Simulation summary

Within optB88-vdW//r2SCAN+rVV10, isopropoxodimethylaluminium adsorbed on a full inhibitor layer of (dimethylamino)trimethylsilane (bound by SiMe3(NMe2) → SiC5H14N* + ½ H2; 2.0 per nm²) on W (110), bare (1.48 nm² cell) (remark: not checked against measurements) is found to have an energy of molecular adsorption, with negative values meaning bound of -0.68 eV.
MoOCl4 adsorbed on Ir (111), bare (1.02 nm² cell) was studied in RPBE//r2SCAN+rVV10 (remark: not checked against measurements; a lower, reacted state exists; the adsorbed molecule has a nearly broken bond), where its energy of molecular adsorption, with negative values meaning bound equals -0.69 eV.
Within RPBE//r2SCAN+rVV10, ethanol adsorbed on Mo (110), bare (1.12 nm² cell) (remark: not checked against measurements) is found to have an energy of molecular adsorption, with negative values meaning bound of -0.14 eV.
Within r2SCAN+rVV10, tricarbonyl(trimethylenemethane)ruthenium adsorbed on a full inhibitor layer of pyridine (bound by pyridine → C5H4N* + ½ H2; 4.5 per nm²) on clean TiN(100) (1.78 nm² cell) (remark: not checked against measurements; its electronic state is in doubt) is found to have an energy of molecular adsorption, with negative values meaning bound of -0.42 eV.
Within r2SCAN+rVV10, bis(cyclopentadienyl)dimethylhafnium adsorbed on amorphous WO3 with 4.1 OH per nm² (a model of tungsten's native oxide) (1.46 nm² cell) (remark: not checked against measurements; one patch of a glass that a learned potential made) is found to have an energy of molecular adsorption, with negative values meaning bound of -0.95 eV.
Within ωB97M-V//r2SCAN+rVV10, trimethylaluminium adsorbed on a full inhibitor layer of (dimethylamino)trimethylsilane (bound by SiMe3(NMe2) + H* → SiC3H9* + C2H7N; 2.7 per nm²), less one molecule per cell, on amorphous Al2O3 with 7.2 OH per nm² (1.11 nm² cell) (remark: not checked against measurements; one patch of a glass that a learned potential made; the slab has a lower form) is found to have an energy of molecular adsorption, with negative values meaning bound of -1.82 eV.
Within ωB97M-V//r2SCAN+rVV10, (diethylamino)trimethylsilane adsorbed on amorphous HfO2 with 6.7 OH/nm² (1.19 nm² cell) (remark: not checked against measurements; one patch of a glass that a learned potential made) is found to have an energy of molecular adsorption, with negative values meaning bound of -1.15 eV.
Within rev-vdW-DF2//r2SCAN+rVV10, bis(acetylacetonato)dioxomolybdenum adsorbed on a full inhibitor layer of acetic acid (bound by AcOH + NH2* → C2H3O2* + NH3; 4.3 per nm²) on a-Si3N4 with an areal density of 4.3 per nm² for NH2 and 4.3 per nm² for NH (1.16 nm² cell) (remark: not checked against measurements; one patch of a glass that a learned potential made; the slab has a lower form) is found to have an energy of molecular adsorption, with negative values meaning bound of -0.87 eV.
Within rev-vdW-DF2//r2SCAN+rVV10, MoF6 adsorbed on a full inhibitor layer of trimethoxy(propyl)silane (bound by Si(nPr)(OMe)3 + H* → SiC5H13O2* + CH4O; 2.8 per nm²), less one molecule per cell, on amorphous SiO2 with 4.1 OH/nm² (1.45 nm² cell) (remark: not checked against measurements; one patch of a glass that a learned potential made; the slab has a lower form) is found to have an energy of molecular adsorption, with negative values meaning bound of -0.44 eV.
Dicarbonyl(cyclopentadienyl)(ethyl)ruthenium adsorbed on a full inhibitor layer of acetic acid (bound by AcOH → C2H3O2* + ½ H2; 7.6 per nm²), less one molecule per cell, on Ru (0001), bare (1.57 nm² cell) was studied in r2SCAN+rVV10 (remark: not checked against measurements), where its energy of molecular adsorption, with negative values meaning bound equals -0.51 eV.
(ethylcyclopentadienyl)(pyrrolyl)ruthenium adsorbed on amorphous MoO3 with 4.1 OH per nm² (a model of molybdenum's native oxide) (1.46 nm² cell) was studied in rev-vdW-DF2//r2SCAN+rVV10 (remark: not checked against measurements; one patch of a glass that a learned potential made), where its energy of molecular adsorption, with negative values meaning bound equals -1.31 eV.
Within optB88-vdW//r2SCAN+rVV10, tricarbonyl(trimethylenemethane)ruthenium adsorbed on a full inhibitor layer of butylphosphonic acid (bound by BuPO3H2 → PC4H10O3* + ½ H2; 5.4 per nm²), less one molecule per cell, on bare Cu(111) (1.48 nm² cell) (remark: not checked against measurements; the reference layer relaxed to a lower form) is found to have an energy of molecular adsorption, with negative values meaning bound of -0.58 eV.